Calculated properties

- F4Lu2O2Sr in P2_1/c: r²SCAN+rVV10 crystal density 7.28 g/cc, energy relative to the most stable decomposition products 13 meV per atom, cohesive energy of the solid 6.48 eV per atom
- CoFe4MgO8 in F-43m: r²SCAN+U crystal density 4.76 g/cc, energy relative to the most stable decomposition products 25 meV per atom